- marcasite-type FeSe2 (Pnnm), Ir(Fe) center, 1 in 8: LDA (remark: doubtful: the moment doesn't fit the electron count, so bands are partly filled on this k-mesh) total spin magnetic moment of the cell 0.720 μB, largest on-site spin moment 0.132 μB
- GeSb2STe3, sheet: PBEsol (remark: doubtful) electron affinity 4.73 eV
- cubic RuGe2 (Fm-3m): PBEsol calculated electronic band gap 0.00 eV
- Ga2TeSe (R3m), sheet, 2 layers: PBE+D3 (remark: doubtful) ionisation energy 4.67 eV